DFT results

Within r2SCAN+rVV10, the (211) face of alpha-CsCl in Pm-3m, No. 221 (outermost layer half a plane of CsCl, subsurface CsCl) is found to have an energy of occupied surface states above the valence band maximum of 0.18 eV and a mean tensile surface stress (τ11 + τ22)/2 of 0.2 N/m. A missing Zr atom in La2Zr2O7 (lanthanum zirconium oxide) in Fd-3m, No. 227 (in the growth environment that most promotes this defect) was studied in r2SCAN with HSE06 band edges, where its defect formation enthalpy with the Fermi energy at midgap equals 2.84 eV.